DFT results

According to r2SCAN+rVV10, the reaction Hf(NO3)4 → HfN4O12* (with its ring open) at a full inhibitor layer of bis(dimethylamino)dimethylsilane (bound by SiMe2(NMe2)2 → SiC4H12N* + C2H6N*; 1.3 per nm²) on bare W(110) slab (A = 1.48 nm² per cell) (remark: not checked against measurements) has a transition-state level, with the zero of energy at the separated reactants of -2.81 eV.

At the rev-vdW-DF2//r2SCAN+rVV10 level, the etch step (*O)SiCl3 + HCl(g) + H2O(g) → *OH + H2O(g) + SiCl4(g) (HCl breaking the last Si-O back bond, with H2O as the proton's relay; once the site has reacted with 1 HCl) on α-quartz SiO2(0001) with a silanol number of 9.7 OH/nm² (all geminal) (simulation cell of 1.44 nm²) (remark: r2SCAN+rVV10 missed its lab check on barriers) shows a transition-state energy minus the sum of the isolated reactant energies of 0.24 eV, an activation energy E_a of the reverse reaction from an intermediate of 1.68 eV and an overall E_a (max. rise from any state to a later one, incl. desorption) of 1.36 eV.

At the rev-vdW-DF2 on r2SCAN+rVV10 geometries level, the reaction Hf-O + NH3 → Hf-NH2 + H-O of one molecule with one Hf-O bond in HfO2 (amorphous) (lowest value found among bonds of this type) (remark: barely checked against measurements; a learned potential made the glass; probably about 0.2 eV too low, to judge by coupled cluster on molecules; the search is unsure in glasses with a metal; the attacked bond doesn't fully break) shows a transition state energy E_TS (referenced to the free gas and pristine glass) of 0.26 eV.

At the rev-vdW-DF2//r2SCAN+rVV10 level, the reaction O-H* + Ru(tmm)(CO)3 → O-Ru(CO)3(tmm·H)* (Ru(tmm)(CO)3 = tricarbonyl(trimethylenemethane)ruthenium) at a full inhibitor layer of acetic acid (bound by AcOH + OH* → C2H3O2* + H2O; 4.1 per nm²), less one molecule per cell, on a-TiO2 (4.1 OH/nm²) (A = 1.46 nm² per cell) (remark: not checked against measurements; one patch of a glass that a learned potential made) shows a transition-state level, with the zero of energy at the separated reactants of 0.35 eV, a barrier height measured from the adsorbed state of 1.04 eV, a ΔE_TS, inhibited minus uninhibited surface, each at its best site of -0.01 eV and a reaction energy from the separated reactants to the adsorbed products of -0.86 eV.

According to optB88-vdW//r2SCAN+rVV10, the reaction O-H* + HfCp2Cl2 → O-Hf(C5H5)Cl2* + CpH (HfCp2Cl2 = dichlorobis(cyclopentadienyl)hafnium) on hydroxylated m-ZrO2(-111) with 4.5 bridging OH/nm² (A = 1.33 nm² per cell) (remark: r2SCAN+rVV10 missed its lab check on barriers; a higher saddle may lie on the way; a lower path may exist; other bonds change too) has a transition-state level, with the zero of energy at the separated reactants of -0.46 eV and a largest barrier from a minimum on the path itself of 1.42 eV.

According to rev-vdW-DF2//r2SCAN+rVV10, the reaction O-H* + MoCl5 → O-MoCl4* + HCl at a full inhibitor layer of butylphosphonic acid (bound by BuPO3H2 + OH* → PC4H10O3* + H2O; 5.4 per nm²), less one molecule per cell, on amorphous Al2O3 with 7.2 OH per nm² (1.11 nm² cell) (remark: not checked against measurements; from a constrained structure, not a true saddle; one patch of a glass that a learned potential made; the reference layer relaxed to a lower form; the slab has a lower form; the true top may be higher) has a transition-state level, with the zero of energy at the separated reactants of 1.49 eV, a barrier height measured from the adsorbed state of 2.70 eV and a ΔE_TS, inhibited minus uninhibited surface, each at its best site of 2.50 eV.

According to r2SCAN+rVV10, the reaction B-N + H2 → B-H + H-N of one molecule with one B-N bond in amorphous SiBCN with 8% H (modelled as Si28B24N54C8H10) (at one 1.46 Å bond picked as typical, with the attacked B bonded to 2 N and 1 C, and the leaving N to 2 B and 1 Si at angles of 113° and 137° to the bond) (remark: barely checked against measurements; the glass is a bond-switching model; other bonds change too; this glass's gap and easiest reactions may be those of defects; probably about 0.2 eV too low, to judge by coupled cluster on molecules) has a transition state energy E_TS (referenced to the free gas and pristine glass) of 1.81 eV and an E_a (from the molecule's lowest state next to the bond) of 1.97 eV.

According to rev-vdW-DF2//r2SCAN+rVV10, the reaction [C6H5N]H* + Ti(NMe2)4 → [C6H5N]Ti(NMe2)3* + HNMe2 (Ti(NMe2)4 = tetrakis(dimethylamido)titanium) at a full inhibitor layer of aniline (bound by aniline → C6H6N* + ½ H2; 1.9 per nm²) on bare Ru(0001) (1.57 nm² cell) (remark: not checked against measurements) has a transition-state level, with the zero of energy at the separated reactants of -0.21 eV, a barrier height measured from the adsorbed state of 0.60 eV, a reaction energy from the separated reactants to the adsorbed products of -0.87 eV and a reaction energy from the separated reactants to the separated products of -0.53 eV.

According to rev-vdW-DF2//r2SCAN+rVV10, the reaction [C6H13S]* + MoCl5 → Cl* + [C6H13S]MoCl4 at a full inhibitor layer of hexanethiol (bound by HexSH → C6H13S* + ½ H2; 5.6 per nm²) on TiN (100), bare (A = 1.78 nm² per cell) (remark: not checked against measurements; a higher saddle may lie on the way; from a constrained structure, not a true saddle) has a transition-state level, with the zero of energy at the separated reactants of 2.09 eV.

According to r2SCAN+rVV10, the reaction MoO2Cl2 → MoOCl2* + O* at a full inhibitor layer of hexanethiol (bound by HexSH → C6H13* + S* + ½ H2; 2.6 per nm²) on bare Mo(110) (1.54 nm² cell) (remark: not checked against measurements; from a constrained structure, not a true saddle; other bonds change too; the inhibitors move aside, over an unknown barrier) has a transition-state level, with the zero of energy at the separated reactants of -2.60 eV and a ΔE_TS, inhibited minus uninhibited surface, each at its best site of 2.56 eV.

According to rev-vdW-DF2 on r2SCAN+rVV10 geometries, the reaction Si-H + H2O → Si-OH + H2 of one molecule with one Si-H bond in hydrogenated amorphous SiCN with 21 atomic percent hydrogen (simulated as Si46N32C26H28) (at one 1.49 Å bond picked for a low transition state and for a low product, with the attacked Si bonded to 1 H and 3 N, and the leaving H to 1 Si) (remark: barely checked against measurements; the glass is a bond-switching model; this glass's gap and easiest reactions may be those of defects; probably about 0.2 eV too low, to judge by coupled cluster on molecules) has a transition state energy E_TS (referenced to the free gas and pristine glass) of 0.80 eV and an E_a (from the molecule's lowest state next to the bond) of 1.45 eV.

According to rev-vdW-DF2//r2SCAN+rVV10, the reaction MoCp2H2 → C10H11Mo* + H* (by C-H scission; MoCp2H2 = bis(cyclopentadienyl)dihydridomolybdenum) on bare Co(0001) slab (A = 0.84 nm² per cell) (remark: r2SCAN+rVV10 missed its lab check on barriers; a higher saddle may lie on the way) has a transition-state level, with the zero of energy at the separated reactants of -1.63 eV.